First-principles data

| Compound | Case | Functional | Remark | E_seg relative to the most stable site in bulk Ru (negative if bound) [eV] |
|---|---|---|---|---|
| interstitial-site O at the 22° asymmetric boundary joining (10 -9 -1 7) and (5 -11 6 7) grain surfaces in Ru (hcp) | rank 40 among 136 sites, lowest MLIP energy first, solute density 0.84 nm⁻² | DFT-PBEsol | not checked against measurements | -1.82 |